Simulation summary

Calculations on N_O in β-divanadium pentoxide with r²SCAN+rVV10, against HSE06's band edges yield a classical barrier for nonradiative carrier capture of 0.26 eV and a peak position of the acceptor luminescence band of 0.82 eV.
With r²SCAN, against HSE06's band edges, we obtain for Sc_Hf in baddeleyite-type hafnium(IV) oxide a classical barrier for nonradiative carrier capture of 3.37 eV and a peak position of the acceptor luminescence band of 3.80 eV.